When NiI* → Ni* + I* on NiSi(111) (Ni/Si termination) is calculated with rev-vdW-DF2, the d(Ni–I) at the transition state for the bond being cleaved is 3.10 angstrom, the absolute value of the transition-state imaginary frequency, frozen slab is 49 cm-1, the transition-state net Bader charge of the adsorbate is -0.50 e and the ZPE correction to the forward barrier is -0.01 eV.